Calculated properties

formula  space group  functional  a-axis length [Å]  lattice parameter c [Å]  volumetric mass density [g/cc]  average nearest-neighbor distance [Å]  avg. interlayer spacing [Å]
VPBr  P3m1  PBE+D3(BJ)  3.359  5.775  4.761  2.427  5.775